Calculated properties

Formula	Case	Theory	Remark	Lower limit of log10 of the uptake rate on H-terminated Si(110) over that on SiO2 (400 °C)	Lower limit of log10 of the uptake rate on H-terminated Si(110) over that on SiO2 (500 °C)	Lower limit of log10 of the uptake rate on H-terminated Si(110) over that on SiO2 (600 °C)	Upper limit of log10 of the uptake rate on H-terminated Si(110) over that on SiO2 (400 °C)	Upper limit of log10 of the uptake rate on H-terminated Si(110) over that on SiO2 (500 °C)	Upper limit of log10 of the uptake rate on H-terminated Si(110) over that on SiO2 (600 °C)
Si(110), with one H on each top Si atom versus amorphous SiO2 with 4.1 OH per nm²	initial uptake of PH3 with no inhibitor, gas-phase precursor at a pressure of 10 Pa	transition-state theory on ωB97M-V//r2SCAN+rVV10 (no better than guessing on published processes)	r2SCAN+rVV10 missed its lab check on sticking probabilities; first steps on ideal surfaces, not a film's selectivity; one patch of a glass that a learned potential made; the limits are for a further step that takes 1 s or no time; the slab has a lower form; this approach missed its lab check on selectivity	1.3	-0.3	-1.0	4.3	5.6	5.4